DFT results

L12 Pt3In [Pm-3m], V substituting for In, 1 in 8 | r²SCAN+SOC | substitution energy -0.68 eV
MAX-phase GaV2C, point defect Au(Ga), 1 in 8 | hybrid DFT (HSE06) (remark: doubtful: it includes the strain energy of another functional's geometry) | substitution energy 0.57 eV
tetragonal AlFeGe [P42/mmc], point defect Cu(Fe), 1 in 8 | r²SCAN+rVV10 | substitution energy 0.24 eV
cubic Al2Zr3O [P4132], point defect Cl(O), 1 in 4 | DFT (r2SCAN) (remark: doubtful) | substitution energy 4.10 eV
Sb2Se2Te [R3m], Cu substituting for Sb (next to 3 Se and 3 Te), 1 in 14 | SevenNet-0 (machine-learned potential) (remark: doubtful: it includes the strain energy of another functional's geometry) | substitution energy 0.77 eV
rhombohedral Cu3Na2FrP2 [R-3m], point defect Cs(Fr), 1 in 4 | DFT (r2SCAN) | substitution energy -0.16 eV
orthorhombic CuSrO2, point defect Ca(Sr), 1 in 8 | DFT-PBEsol | substitution energy -0.06 eV
monoclinic Ga8Ag3Y3 [C2/m], point defect Ca(Y) (17-fold site), 1 in 6 | AM05 (remark: doubtful: it includes the strain energy of another functional's geometry) | substitution energy 0.34 eV
KCuO [I4/mmm], Rb substituting for K, 1 in 12 | hybrid DFT (HSE06) (remark: doubtful: it includes the strain energy of another functional's geometry) | substitution energy 0.13 eV
B3 magnesium selenide, point defect Mn(Mg), 1 in 27 | hybrid DFT (HSE06) | substitution energy 0.73 eV
wolframite-type magnesium molybdate, point defect Pb(Mo), 1 in 4 | r²SCAN+rVV10 | substitution energy 8.88 eV
tetragonal AuBa2Te2F2 [P-4m2], point defect Sb(Te), 1 in 8 | optB88-vdW (remark: doubtful: it includes the strain energy of another functional's geometry) | substitution energy 0.99 eV
MgPt4Zn3 [I4/mmm], Sn substituting for Zn (next to 4 Mg and 8 Pt), 1 in 15 | DFT (r2SCAN) | substitution energy 0.40 eV
indium(III) antimonide-IV [Cmcm], point defect Ag(In) (site 2 of 2), 1 in 12 | GAM (remark: doubtful: it includes the strain energy of another functional's geometry) | substitution energy 0.44 eV
trigonal NbB2 (niobium diboride) [P-3m1], point defect Si(Nb), 1 in 18 | SevenNet-l3i5 (machine-learned potential) | substitution energy 3.80 eV
VPd3 [Pm-3m], Pb substituting for V, 1 in 8 | DFT-PBEsol (remark: not the ground state) | substitution energy -0.03 eV